Calculated properties

compound, case, theory, remark, E_seg relative to the middle of the film (negative means favorable) [eV per Nb]
vacuum-separated HfO2 (001) slab containing 6 cation layers and constructed from the monoclinic structure (space group P21/c), "2×1 cell, bare, doped with 1 Nb for Hf and 1 N for O per 53 Å² cell, dopants in the outermost cation layer", r2SCAN on r2SCAN+rVV10 geometries, the same calculation in r2SCAN+rVV10 missed its lab check, -0.751